DFT results

compound & symmetry & method & heat of formation [eV per atom] & measured \\
\hline
RhSn$_2$ & I4/mcm & AM05 & -0.45 & - \\
Ni3P & I-4 & RPBE & -0.41 & formation enthalpy = -220 kJ/mol \\